DFT results

[DFT-HSE06] orthorhombic hafnia (No. 29), nearest-neighbor C_O–C_O pair, charge +1, spin 1/2, on the O site with 4 Hf at a mean 2.18 Å and the O site with 4 Hf at a mean 2.18 Å, about C1 symmetry, nucleus: O with 4 Hf at 2.11 to 2.33 Å, 3.48 Å from the atom with the most spin (remark: the electron may be partly the host's own): isotropic ¹⁷O HFCC = -13.5 MHz, electron–nuclear dipolar coupling constant T for ¹⁷O (A∥ = A_iso + 2T) = -3.57 MHz, oxygen-17 quadrupole coupling constant (QCC) = -1.29 MHz, EFG asymmetry (Vxx − Vyy)/Vzz = 0.23, net unpaired spin inside the atomic Voronoi polyhedron = 0.028 electrons, l = 0 projected spin population in the atom's PAW sphere = 0.002 electrons
[DFT-HSE06] monoclinic ZrO2 (P21/c), Cl on O's site next to Ga on Zr's site, charge +1, spin 1/2, on the O site with 3 Zr at a mean 2.09 Å, about C1 symmetry, nucleus: O with 1 Ga at 1.89 Å and 2 Zr at 2.10 to 2.13 Å, 2.72 Å from the atom with the most spin (remark: this charge is never the stable one): isotropic ¹⁷O HFCC = -3.71 MHz, electron–nuclear dipolar coupling constant T for ¹⁷O (A∥ = A_iso + 2T) = -4.19 MHz, oxygen-17 quadrupole coupling constant (QCC) = -3.62 MHz, EFG asymmetry (Vxx − Vyy)/Vzz = 0.68, net unpaired spin inside the atomic Voronoi polyhedron = 0.022 electrons, l = 0 projected spin population in the atom's PAW sphere = 0.001 electrons
[DFT-HSE06] alpha-aluminum oxide (No. 167), nearest-neighbor Hf_Al–O_i pair, charge +2, spin 1/2, about C1 symmetry, nucleus: O with 1 O at 1.35 Å, 1 Al at 1.78 Å and 1 Hf at 2.45 Å, part of the defect and with the most spin: isotropic ¹⁷O HFCC = -45.4 MHz, electron–nuclear dipolar coupling constant T for ¹⁷O (A∥ = A_iso + 2T) = -94.3 MHz, net unpaired spin inside the atomic Voronoi polyhedron = 0.503 electrons, l = 0 projected spin population in the atom's PAW sphere = 0.009 electrons, net p-electron spin within the atom's projector augmented-wave sphere = 0.457 electrons
[PBEsol on HSE06 geometries] HZO (No. 7), nearest-neighbor Ga_Hf–v_O pair, polar orthorhombic phase, Hf and Zr in alternate (001) planes, charge +2, spin 1/2, on the O site with 2 Hf and 1 Zr at a mean 2.11 Å, about C1 symmetry, nucleus: O with 1 Ga at 1.93 Å and 2 Zr at 2.12 to 2.25 Å, 2.64 Å from the atom with the most spin: isotropic ¹⁷O HFCC = -3.92 MHz, electron–nuclear dipolar coupling constant T for ¹⁷O (A∥ = A_iso + 2T) = -10.4 MHz, oxygen-17 quadrupole coupling constant (QCC) = -2.63 MHz, net unpaired spin inside the atomic Voronoi polyhedron = 0.064 electrons
[DFT-HSE06] periclase (magnesia), nearest-neighbor Li_Mg–H_i pair, charge -1, spin 1/2, about C3v symmetry, nucleus: O with 6 Mg at 2.07 to 2.14 Å and 1 H at 2.28 Å, 2.28 Å from the atom with the most spin (remark: this charge is never the stable one): isotropic ¹⁷O HFCC = -27.9 MHz, electron–nuclear dipolar coupling constant T for ¹⁷O (A∥ = A_iso + 2T) = -6.10 MHz, oxygen-17 quadrupole coupling constant (QCC) = 0.09 MHz, net unpaired spin inside the atomic Voronoi polyhedron = 0.034 electrons, l = 0 projected spin population in the atom's PAW sphere = 0.003 electrons, net p-electron spin within the atom's projector augmented-wave sphere = 0.027 electrons